Computed values

## h-BN, complex formed by substitutional Be on the B site and substitutional C on the N site, at the measured lattice, charge 0, spin 1, about C2v symmetry, nucleus: B with 3 N at 1.42 to 1.47 Å, 4.02 Å from the atom with the most spin, mean of 2 alike
r²SCAN on HSE06 geometries results
remark: the ground state is unsure
quadrupole coupling eQVzz/h of ¹¹B: 3.69 MHz
net spin on the atom (in its Voronoi cell): 0.009 electrons